Calculated properties

With r²SCAN+rVV10 with HSE06 band edges, we obtain for a perovskite YScO3 (001)/zinc-blende BeTe (110) junction a valence band offset of YScO3 with respect to BeTe of -2.62 eV and a conduction band offset of YScO3 with respect to BeTe of 1.30 eV. Calculations on Fm-3m Rh(111) on Pm-3m ZrRu(111) with r²SCAN+rVV10 yield a work of separation per unit area of 4.60 J/m^2, a shortest film–substrate distance of 2.60 Å and a V_CPD of 1.14 eV. With r²SCAN+rVV10 with HSE06 band edges, we obtain for a tetragonal ZnF2 (101)/λ-LaBO3 (011) junction a valence band offset of ZnF2 with respect to LaBO3 of -2.37 eV and a conduction band offset of ZnF2 with respect to LaBO3 of -2.95 eV. Calculations on P63/mmc LaSeF(10-10) on Pnma CsPbBr3(010) with r²SCAN+rVV10 yield a work of separation per unit area of 0.505 J/m^2, a shortest film–substrate distance of 2.35 Å and an interfacial dipole energy of -1.35 eV. Calculations on P-3m1 TiTe2(0001) on Fm-3m NaH(100) with r²SCAN+rVV10 with HSE06 band edges (remark: this method failed a lab check: a barrier's change between two metals on one substrate) yield a φ_Bn of 4.38 eV and a φ_Bp of 0.513 eV. Experimentally, SiC (mixed 4H and 6H, P63mc) has a density of 3.21 g/cm³ (ceramic, sintered with 1.5 wt% C added, about 0.6 wt% O in powder). Experimentally, SiC (β (cubic), F-43m) has a cohesive energy of 6.34 eV per atom. Calculations on 36H-silicon carbide (P3m1) with r2SCAN meta-GGA yield a mass per unit volume of 3.22 g cm⁻³, an E_hull (compound itself excluded from the hull) of -300 meV per atom and a cohesion energy of 6.44 eV/atom. Calculations on cubic AgCl (100)/cubic AgBr (100), lattice match 2 with r²SCAN+rVV10 yield a work of separation per unit area of 0.562 J/m^2, a shortest film–substrate distance of 2.86 Å and an interfacial dipole energy of 0.284 eV. Calculations on orthorhombic perovskite SrRuO3 (010)/zinc-blende BeTe (100), lattice match 2 with r²SCAN+rVV10 yield a shortest film–substrate distance of 1.47 Å and an interfacial dipole energy of -0.432 eV. With r²SCAN+rVV10 with HSE06 band edges, we obtain for a cubic ErAuSn (100)/NaCl-type HoN (100) junction (remark: 4f levels left out) a valence band offset of ErAuSn with respect to HoN of 0.866 eV and a conduction band offset of ErAuSn with respect to HoN of 0.0629 eV. Calculations on R-3m KYS2(0001) on R-3m RbTmS2(0001), fit 3 with r²SCAN+rVV10 yield a work of separation per unit area of 1.35 J/m^2, a shortest film–substrate distance of 3.21 Å and an interfacial dipole energy of 0.302 eV. With r²SCAN+rVV10 with HSE06 band edges, we obtain for the hexagonal Ti (0001)/cubic BAs (111)A interface, lattice match 2 (remark: this method failed a lab check: a barrier's change between two metals on one substrate) a φ_Bn of 0.979 eV and a φ_Bp of 0.775 eV. With r²SCAN+rVV10, we obtain for orthorhombic Zn2SnO4 (010) [spinel (110)]/rock-salt MgO (100) a work of separation per unit area of 1.37 J/m^2, a shortest film–substrate distance of 2.03 Å and an interfacial dipole energy of 1.43 eV. Calculations on the Mg (0001)/ML GaSe contact with r²SCAN+rVV10 with HSE06 band edges (remark: this method failed a lab check: a barrier's change between two contacts, against spectra) yield a φ_Bn of 0.572 eV and a φ_Bp of 2.42 eV. Calculations on Yb/Ge (001) with r²SCAN with HSE06 band edges yield a φ_Bn of 0.261 eV and a φ_Bp of 0.392 eV. With HSE06 + spin-orbit coupling, we obtain for the GaAs0.625Sb0.375–AlAs heterointerface on a (001) In0.375Al0.625As substrate a conduction band offset of AlAs with respect to GaAs0.625Sb0.375 of 0.140 eV, a valence band offset of GaAs0.625Sb0.375 with respect to AlAs of 0.832 eV, a calculated band gap E_g of GaAs0.625Sb0.375 of 0.766 eV and a calculated band gap E_g of AlAs of 1.74 eV. Calculations on trigonal MgO2H2 (0001)/cubic CdTe (111)B, lattice match 2 with r²SCAN+rVV10 yield a work of separation per unit area of 0.573 J/m^2, a shortest film–substrate distance of 2.30 Å and an interfacial dipole energy of -3.40 eV. With r2SCAN meta-GGA, we obtain for strontium in copper at 550 K a GB segregation free energy of -1.96 eV, a segregation energy at the most favourable site of -2.33 eV and a change in crystal volume due to one solute atom of 20.6 Å3. With r²SCAN+rVV10 with HSE06 band edges, we obtain for F-43m GaAs(110) on Fm-3m AgBr(100), fit 3 a valence band offset of GaAs with respect to AgBr of 0.581 eV and a conduction band offset of GaAs with respect to AgBr of -0.0568 eV. With r2SCAN meta-GGA, we obtain for a (113) slab of ErZrIr6 (P4/mmm) an E_vac − E_F of 4.27 eV. With r²SCAN+rVV10, we obtain for Ta3CN2 (P-62m) a magnetic moment per atom of 0.00 Bohr magnetons per atom. Calculations on ScTi14Re5OsB18 (Pm) with r2SCAN meta-GGA yield a formation enthalpy of -0.91 eV/atom. With HSE06 + spin-orbit coupling, we obtain for the Al0.25Ga0.75As–In0.125Ga0.875As0.6875Sb0.3125 heterointerface on a (001) GaAs substrate a conduction band offset of In0.125Ga0.875As0.6875Sb0.3125 with respect to Al0.25Ga0.75As of -0.212 eV, a valence band offset of Al0.25Ga0.75As with respect to In0.125Ga0.875As0.6875Sb0.3125 of -0.667 eV, a calculated band gap E_g of Al0.25Ga0.75As of 1.62 eV and a calculated band gap E_g of In0.125Ga0.875As0.6875Sb0.3125 of 0.745 eV. With r²SCAN+rVV10, we obtain for P42/mnm TaO2(110) on Cmc21 Ag5SbS4(110) (remark: this method failed a lab check: work of separation) a work of separation per unit area of 0.649 J/m^2. With r²SCAN+rVV10, we obtain for bilayer Ta2Se (remark: this method failed a lab check: work of separation) a separation energy per unit area of 0.547 J/m^2.